First-principles data

When Fe4Ni2GaSn [P-4m2] is calculated with SevenNet-l3i5 (machine-learned potential) (remark: doubtful: it relaxed to a cell whose proportions differ from the given one's by over 8%), the bulk modulus is 153 GPa. In the lab, PbBi2S4 (galenobismutite, Pnma) shows a bulk modulus of 43.9 GPa (single crystal, single-crystal X-ray diffraction). When PbBi2S4 [R-3m, rhombohedral] is calculated with rev-vdW-DF2, the bulk modulus is 38 GPa. When AsNi2GaO6 [R3, rhombohedral] (using the SbNi2GaO6 cell parameters) is calculated with GGA-PBEsol, the bulk modulus is 137 GPa. We ran GGA-PBEsol on CoPt4Fe3 [I4/mmm] (remark: not the ground state; doubtful) and found that its bulk modulus is 240 GPa.